Computed values

formula, symmetry, system, functional, calculated smallest direct gap [eV]
Be6CdHgTe8, F-43m, -, r²SCAN, 1.437
BaAu2P4, Fddd, under 2 GPa pressure, HSE06, 1.181